Computed values

1. tetragonal Cd-Pt-Pd compound CdPt5Pd2 [I4/mmm, tetragonal], [001]–[100] shear strain: +1.8%: HISS near-Fermi-level density of states (DOS, window half-width ≈ 0.2 eV) 0.584 states/eV per atom, stress in shear 1.089 GPa